Calculations on BaInLiPd (space group #160) with r2SCAN+SOC yield a density of states within about 0.2 eV of the Fermi level of 0.803 states/eV per atom and a mean Fermi velocity of 3.710 10⁵ m/s.
With PBEsol, we obtain for NbTi3N4 (space group Pmmm) a volume of 9.6 Å³ per atom.
Calculations on KNaO$_6$Zr$_2$ (space group #8) with LDA yield a volume of 13.5 Å³ per atom.
Measurements on unstrained WO3 (P21/c) find a smallest direct gap of 3.5 eV (direct optical gap, photoelectrochemical). With optB88-vdW, we obtain for α-tungstic oxide (space group #129) (strained +4.5% in shear between [001] and [110]) a calculated smallest direct gap of 0.571 eV.